Calculated properties

compound; symmetry; case; theory; ΔE_sub [eV]
triclinic Hf2Cr2C3; P-1, triclinic; Co atom occupying a Cr lattice site (CoCr), 1 in 10; PBEsol; 0.70